FeCo2B (Pnma), -1.2% biaxial strain in the (010) plane / PBEsol+DMFT / max. long-lived d moment (PM state): 1.775 μ_B / instantaneous d-shell moment (maximum over sites): 2.333 μ_B